## monoclinic AlH5 (#10)
r2SCAN+rVV10 results
nearest neighbours (H–H): 0.74 Å
nearest neighbours (Al–H): 1.69 Å

## monoclinic SrLaCuRuO6 (#7)
r2SCAN+U results
nearest neighbours (Cu–O): 1.94 Å
nearest neighbours (Ru–O): 1.95 Å
nearest neighbours (La–O): 2.43 Å
nearest neighbours (Sr–O): 2.50 Å